Computed values

Crystal; Symmetry; Method; Result
LiCuF4; I41md; a study of an altermagnet's splitting in HSE06 (with r²SCAN's k-mesh correction); average altermagnetic spin splitting (HSE06) 0.038 eV
Fe2GaMoO6; R3; r²SCAN+U; cell volume per atom 10.5 Å^3/atom
Li2NiZrO4; P4/mmm; PBE; E_f -2.11 eV per atom
Rb3SbTe4; I-43m; r²SCAN+rVV10; "calculated density 4.47 g/cm^3; decomposition energy (negative if stable) 22 meV per atom; cohesive energy per atom 2.73 eV per atom"